Crystal  Space group  System  Theory  Remark  Surface energy [J/m2]  observed
MnV  Pm-3m  (110) surface, 10.1 Å film  PET-OMat-S (machine-learned potential)  -  2.95  -
orthorhombic MnCoSi  Pnma  (100) surface, 5.7 Å film  PBE  -  2.15  -
ordered Ge0.5Si0.5O2  I41md  (110) face, 4.3 Å slab  MACE-MPA-0 (machine-learned potential)  -  0.85  -
wurtzite CdO  P63mc  (11-20) surface, 3.6 Å film  LDA  doubtful: it includes the strain energy of another functional's geometry  0.88  CdO (Fm-3m): mean surface energy 0.5 J/m² (rough surface enthalpy from heat of dissolution of powder, heat of solution calorimetry)
tetragonal thallium monoselenide  -  (101) face, 5.4 Å slab  r²SCAN  -  0.22  -
MgTa2O6  P42/mnm  (001) surface, 4.6 Å film  PET-OMat-S (machine-learned potential)  -  2.49  -
thortveitite-type magnesium diarsenate  C2/m  (110) face, 15.5 Å slab  r²SCAN  doubtful: it includes the strain energy of another functional's geometry  0.66  -
LaSi2NbO8  I-4m2  (100) surface, 3.5 Å film  SevenNet-l3i5 (machine-learned potential)  -  0.66  -